We ran r2SCAN on Hf2ZrSnH8 (R-3m) (1 + 1 superlattice) and found that its enthalpy of formation is -0.3 eV/atom. When Mg3AsP (P-42m) (2 + 2 superlattice) is calculated with PBEsol, the enthalpy of formation is -0.5 eV/atom. When Pd2CoNiSi4 (P4mm) (1 + 1 superlattice) is calculated with PBEsol, the enthalpy of formation is -0.5 eV/atom. We ran LAK on ordered CdTe0.5Se0.5 (P3m1) (remark: doubtful: it includes the strain energy of another functional's geometry) and found that its enthalpy of formation is -0.7 eV/atom. We ran PBE on CoCuAlAs (Pmn21) and found that its enthalpy of formation is -0.2 eV/atom. We ran MACE-MPA-0 (machine-learned potential) on Mg2TlInH6 (P4/mmm) (2 + 2 superlattice) and found that its enthalpy of formation is 0.0 eV/atom. We ran PET-MAD-S 1.6 (machine-learned potential) on ordered CdS0.5Se0.5 (P-4m2) and found that its enthalpy of formation is -0.8 eV/atom. We ran LDA on ordered Hf1.5Zr1.5CN (Pm) (2 + 2 superlattice) and found that its enthalpy of formation is -1.3 eV/atom.